Within r²SCAN+D3(BJ), an ultrathin sheet of triclinic PdTi2S6 (space group #2) (1 layer thick) is found to have an IP of 5.77 eV.